First-principles data

zirconium tantalum germanide ZrTaGe2 (Pmm2), at 10 gigapascals | DFT (LDA) | near-Fermi-level density of states (DOS, window half-width ≈ 0.2 eV): 0.465 states/eV per atom